Computed values

Formula & Space group & Functional & Electronic density of states at the Fermi level N(E_F) [per eV per atom] \\
\hline
Mg2Pt9In & P4/mmm & DFT (r2SCAN) & 0.80 \\